Computed values

When tetragonal Ag1 Bi1 O1 Se1 (P4/nmm, No. 129) is calculated with r2SCAN+D3(BJ)-ATM, the hole conductivity effective mass (directional harmonic mean) is 0.436 m_0.
When orthorhombic Ga2 Mg1 N4 Sn1 (Pmm2, No. 25) is calculated with SCAN (remark: doubtful), the hole conductivity effective mass (directional harmonic mean) is 1.225 m_0.
When trigonal Br6 Ge1 Pb2 (P3̄1m, No. 162) is calculated with DFT-LDA, the hole conductivity effective mass (directional harmonic mean) is 0.928 m_0.
We ran BEEF-vdW on monoclinic Al2 In2 P1 Sb3 (Cm, No. 8) (remark: doubtful: the gap is so narrow that the bands may be inverted) and found that its hole conductivity effective mass (directional harmonic mean) is 0.110 m_0.
When monoclinic As3 Ga1 In4 P2 (C2, No. 5) is calculated with r2SCAN meta-GGA, the hole conductivity effective mass (directional harmonic mean) is 0.104 m_0.
We ran MS-B86bl on trigonal As1 K1 O6 Se1 (P312, No. 149) (remark: doubtful) and found that its hole conductivity effective mass (directional harmonic mean) is 4.579 m_0.
We ran SOGGA on KRhSeS (C2/m) and found that its hole conductivity effective mass (directional harmonic mean) is 1.255 m_0, its Hill-averaged shear modulus G_H is 33.40 GPa, its isotropic Young's modulus in the Voigt–Reuss–Hill (VRH) scheme is 85.61 GPa, its Poisson's ratio ν_H in the Hill approximation is 0.281, its v_L (polycrystal) is 4.673 km/s and its transverse wave speed c_T in a polycrystalline solid is 2.577 km/s.
We ran vdW-DF2 on a 2D sheet of rhombohedral C2 F6 Mg1 O6 S2 (R3̄, No. 148) (2 ML) (remark: doubtful) and found that its hole conductivity effective mass (directional harmonic mean) is 6.329 m_0.
When trigonal O9 Pb1 Sr3 Zr2 (P3̄m1, No. 164) is calculated with DFT (PBEsol), the hole conductivity effective mass (directional harmonic mean) is 1.218 m_0.
We ran HISS+SOC on orthorhombic Cd1 S3 Te2 Zn4 (Imm2, No. 44) (remark: doubtful) and found that its hole conductivity effective mass (directional harmonic mean) is 0.517 m_0.
We ran r2SCAN+D3(BJ) on a 2D sheet of monoclinic S1 Sb4 Se1 Te4 (Cm, No. 8) (1 ML) and found that its hole conductivity effective mass (directional harmonic mean) is 0.289 m_0.
When monoclinic Bi2 S2 Sb2 Se3 Te1 (Cm, No. 8) is calculated with DFT-LDA, the hole conductivity effective mass (directional harmonic mean) is 0.859 m_0.
As measured, SiC (6H, P63mc) has a hole mass of 1 m_e (single overall value). When tetragonal SiC (silicon carbide) (P4₂/mnm, No. 136) is calculated with r2SCAN+D3(BJ), the hole conductivity effective mass (directional harmonic mean) is 0.547 m_0.
When Cd2Si2Sb3As (C2) is calculated with r2SCAN meta-GGA, the hole conductivity effective mass (directional harmonic mean) is 0.096 m_0, the Hill-averaged shear modulus G_H is 27.58 GPa, the isotropic Young's modulus in the Voigt–Reuss–Hill (VRH) scheme is 70.86 GPa, the mixing enthalpy with respect to I4̄2d CdSiAs₂ and I4̄2d CdSiSb₂ is 12.96 meV atom⁻¹, the Poisson's ratio ν_H in the Hill approximation is 0.285 and the v_L (polycrystal) is 4.190 km/s.
We ran DFT (PBEsol) on monoclinic Cs2 Ga2 O1 P2 (C2/m, No. 12) and found that its hole conductivity effective mass (directional harmonic mean) is 1.653 m_0, its Hill-averaged shear modulus G_H is 22.97 GPa, its isotropic Young's modulus in the Voigt–Reuss–Hill (VRH) scheme is 56.22 GPa, its highest Gamma-point phonon wavenumber of the calculated cell is 623.4 cm^-1, its Poisson's ratio ν_H in the Hill approximation is 0.224 and its v_L (polycrystal) is 3.697 km/s.
We ran DFT (PBEsol) on BaSr3PBr5 (Imm2) and found that its hole conductivity effective mass (directional harmonic mean) is 0.821 m_0.
We ran HSEsol+SOC on trigonal Al2 Ba1 O8 Ti2 (P3̄, No. 147) (remark: doubtful) and found that its hole conductivity effective mass (directional harmonic mean) is 3.680 m_0.
We ran PBEsol+D3(BJ) on β-rubidium silanide and found that its hole conductivity effective mass (directional harmonic mean) is 1.001 m_0.
When trigonal Ba1 Bi1 Cl6 Li1 (P312, No. 149) is calculated with DFT (PBEsol) (remark: doubtful), the hole conductivity effective mass (directional harmonic mean) is 2.643 m_0.
We ran HISS+SOC on a 2D sheet of monoclinic Br1 Rh1 Te1 (C2/m, No. 12) (1 ML) (remark: doubtful) and found that its hole conductivity effective mass (directional harmonic mean) is 2.236 m_0.
We ran DFT-LDA on tetragonal Ge2 O8 Ta1 Y1 (I4̄m2, No. 119) and found that its hole conductivity effective mass (directional harmonic mean) is 2.517 m_0.
We ran rMS-RPBEl on AuCoF6 (P-1) and found that its hole conductivity effective mass (directional harmonic mean) is 2.910 m_0 and its maximum spin magnetic moment on a single atom is 3.082 μ_B.
When monoclinic Pt1 S3 Se7 Sn4 (Cm, No. 8) is calculated with SCAN+rVV10 (remark: doubtful: differences from other cells or methods may come from unequal k-meshes, smearings or other settings), the hole conductivity effective mass (directional harmonic mean) is 0.630 m_0.
We ran MS-B86bl on orthorhombic Mg1 O4 Os1 (Cmmm, No. 65) (remark: doubtful: the gap is so narrow that the bands may be inverted) and found that its hole conductivity effective mass (directional harmonic mean) is 1.340 m_0.
When monoclinic K1 S1 Tl1 (P2₁/m, No. 11) is calculated with r2SCAN+SOC, the hole conductivity effective mass (directional harmonic mean) is 0.955 m_0.
We ran r2SCAN+D3(BJ)-ATM on monoclinic Al1 Cd1 Cu1 S3 (Cm, No. 8) (remark: doubtful) and found that its hole conductivity effective mass (directional harmonic mean) is 1.150 m_0.
When tetragonal La2 Mg1 O6 Si1 (I4/m, No. 87) is calculated with DFT (PBEsol), the hole conductivity effective mass (directional harmonic mean) is 1.440 m_0.
We ran r2SCAN+D3(BJ) on monoclinic Se10 Ta1 V3 (Pm, No. 6) and found that its hole conductivity effective mass (directional harmonic mean) is 0.760 m_0 and its mixing enthalpy with respect to Pmmn V₂Se₅ and Pmmn Ta₂Se₅ is 4.370 meV atom⁻¹.
We ran DFT-LDA on As4O2SeS3 (Cm) and found that its hole conductivity effective mass (directional harmonic mean) is 0.932 m_0.
We ran DFT (PBEsol) on orthorhombic Ba1 H10 Rh2 Sr3 (Pmm2, No. 25) and found that its hole conductivity effective mass (directional harmonic mean) is 1.413 m_0 and its mixing enthalpy with respect to I4mm Sr₂RhH₅ and I4mm Ba₂RhH₅ is 7.078 meV atom⁻¹.
When monoclinic As2 In1 Rb1 Zn1 (C2/m, No. 12) is calculated with r2SCAN+D4+SOC, the hole conductivity effective mass (directional harmonic mean) is 0.284 m_0.
When trigonal Bi1 Ge1 Li1 Te3 (P3m1, No. 156) is calculated with DFT (PBEsol), the hole conductivity effective mass (directional harmonic mean) is 0.290 m_0, the Hill-averaged shear modulus G_H is 23.21 GPa, the isotropic Young's modulus in the Voigt–Reuss–Hill (VRH) scheme is 57.96 GPa, the elastic tensor component C11 is 77.03 GPa and the elastic tensor component C12 is 20.95 GPa.